Calculated properties

[B2GP-PLYP-D3(BJ)//ωB97X-D3(BJ)] CFBr2⁺ + Cl + 2e⁻ channel in electron ionization of gaseous CFClBr2 (remark: this method's mean absolute error is over its lab check's limit): thermochemical onset at 0 K = 11.05 eV
[CCSD(T)//ωB97X-D3(BJ)] formation of the C2H3⁺/H⁻ ion pair in electron collisions with free C2H4 molecules, parent molecule: ethylene (remark: not checked against measurements): thermochemical onset at 0 K = 12.60 eV
[B2GP-PLYP-D3(BJ)//ωB97X-D3(BJ)] formation of the TeBr⁺/Br⁻ ion pair in electron collisions with free TeBr2 molecules (remark: not checked against measurements): thermochemical onset at 0 K = 7.40 eV
[ωB97M-V//ωB97X-D3(BJ)] gas-phase dissociative electron attachment e⁻ + InMe2(PH3) → InMe2⁻ + PH3 (remark: not checked against measurements): thermochemical onset at 0 K = -1.03 eV
[PBE0-D3(BJ)//ωB97X-D3(BJ)] the gas-phase dissociative electron attachment e⁻ + GaH(NH2) → Ga(NH2) + H⁻ (remark: not checked against measurements): thermochemical onset at 0 K = 0.72 eV
[CCSD(T)//ωB97X-D3(BJ)] gas-phase DEA channel TiF(OH)2 + e⁻ → TiF(OH)⁻ + OH (remark: not checked against measurements): thermochemical onset at 0 K = 4.52 eV
[ωB97M-V//ωB97X-D3(BJ)] the gas-phase dissociative ionization e⁻ + ZnMe(tBu) → Zn(tBu)⁺ + CH3 + 2 e⁻ (remark: not checked against measurements): thermochemical onset at 0 K = 9.59 eV
[B2GP-PLYP-D3(BJ)//ωB97X-D3(BJ)] gas-phase dissociative ionization e⁻ + GeMe2(SiH3) → GeMe(SiH3) + CH3⁺ + 2 e⁻ (remark: not checked against measurements): thermochemical onset at 0 K = 12.02 eV
[PBE0-D3(BJ)//ωB97X-D3(BJ)] the gas-phase ion-pair formation e⁻ + MoCpH(CO)2 → MoH(CO)2⁺ + Cp⁻ + e⁻ (remark: not checked against measurements; a ground state's spin is unsure): thermochemical onset at 0 K = 10.02 eV
[r2SCAN-D4//ωB97X-D3(BJ)] dissociative attachment process e + GeCl3Br → Br + GeCl3⁻ in the gas phase (remark: not checked against measurements): thermochemical onset at 0 K = -0.59 eV
[ωB97M-V//ωB97X-D3(BJ)] formation of the SiBr2⁺/Br⁻ ion pair in electron collisions with free SiBr3 molecules (remark: not checked against measurements): thermochemical onset at 0 K = 8.04 eV
[B2GP-PLYP-D3(BJ)//ωB97X-D3(BJ)] the gas-phase ion-pair formation e⁻ + GeCl3(NHtBu) → GeCl3⁻ + NHtBu⁺ (rearranged) + e⁻ (remark: not checked against measurements): thermochemical onset at 0 K = 4.57 eV
[B2GP-PLYP-D3(BJ)//ωB97X-D3(BJ)] gas-phase dipolar dissociation e⁻ + Fe(CO)4(PH3) → Fe(CO)4⁻ + PH3⁺ + e⁻ (remark: not checked against measurements; the double hybrid and the other functionals disagree; spin-contaminated): thermochemical onset at 0 K = 10.83 eV
[CCSD(T)//ωB97X-D3(BJ)] SCl + Cl⁻ channel of DEA to gaseous SCl2 (remark: not checked against measurements): thermochemical onset at 0 K = -1.01 eV
[ωB97M-V//ωB97X-D3(BJ)] the gas-phase dissociative electron attachment e⁻ + Ru(CO)4 → Ru(CO)3⁻ + CO (remark: not checked against measurements): thermochemical onset at 0 K = 0.03 eV
[PBE0-D3(BJ)//ωB97X-D3(BJ)] gas-phase DEA channel HfF2(OH)2 + e⁻ → HfF2(OH)⁻ + OH (remark: not checked against measurements): thermochemical onset at 0 K = 4.70 eV
[r2SCAN-D4//ωB97X-D3(BJ)] gas-phase dissociative electron attachment e⁻ + MoO(OEt) → MoO + OEt⁻ (remark: not checked against measurements): thermochemical onset at 0 K = 2.86 eV
[B2GP-PLYP-D3(BJ)//ωB97X-D3(BJ)] gas-phase dissociative electron attachment e⁻ + 1,4-C6H4F2 → C6H3F2⁻ (SMILES Fc1[c]cc(F)cc1) + H, parent molecule: 1,4-difluorobenzene (remark: not checked against measurements): thermochemical onset at 0 K = 2.91 eV
[ωB97M-V//ωB97X-D3(BJ)] gas-phase dissociative electron attachment e⁻ + Ru(cod)(CO) → Ru(cod)⁻ + CO, cod: 1,5-cyclooctadiene (remark: not checked against measurements): thermochemical onset at 0 K = 1.47 eV
[r2SCAN-D4//ωB97X-D3(BJ)] BCl + F⁻ channel of DEA to gaseous BFCl (remark: not checked against measurements): thermochemical onset at 0 K = 2.49 eV
[ωB97M-V//ωB97X-D3(BJ)] gas-phase DEA channel GeH(SiH3) + e⁻ → GeH⁻ + SiH3 (remark: not checked against measurements): thermochemical onset at 0 K = 1.37 eV
[B2GP-PLYP-D3(BJ)//ωB97X-D3(BJ)] the gas-phase dissociative electron attachment e⁻ + SiMe3Br → SiMe2Br⁻ + CH3 (remark: not checked against measurements): thermochemical onset at 0 K = 2.26 eV
[CCSD(T)//ωB97X-D3(BJ)] SiF3⁺ + Cl + 2e⁻ channel in electron ionization of gaseous SiF3Cl (remark: not checked against measurements): thermochemical onset at 0 K = 14.13 eV
[r2SCAN-D4//ωB97X-D3(BJ)] dissociative attachment process e + CuF(OH) → F + Cu(OH)⁻ in the gas phase (remark: not checked against measurements; the double hybrid and the other functionals disagree): thermochemical onset at 0 K = 3.18 eV